DFT results

## Cs2Pb2BrCl5 in I4/mmm
PET-OMAD-S+D3(BJ) (machine-learned potential) results
ΔE$_{f}$: -1.59 eV per atom

## SnGe$_{2}$SiO$_{8}$ in Cmm2, neutral vacancy on the Ge sublattice (V$_{\mathrm{Ge}}$) (site 1 of 2), 24-atom cell, from the pure elements
MACE-MPA-0+D3(BJ) (machine-learned potential) results
formation enthalpy: 10.26 eV

## GeCSi$_{6}$(010) surface in Cm, 5.5 Å film
LDA results
remark: doubtful: the cells may differ in a second way, such as a distortion that only some of them made, so their differences needn't come from the stated change
average DOS within approximately ±0.2 eV of the Fermi level: 0.271 states/eV per atom

## WMo3S8 in Pm
PBE+D3(BJ) results
lattice constant a: 7.016 Å
lattice parameter b: 3.154 Å
cell parameter along the c axis: 9.436 Å
density: 5.851 g/cm3
mean nearest-neighbour (NN) spacing: 2.399 Å
angle between the a and c axes of the conventional cell: 98.21 °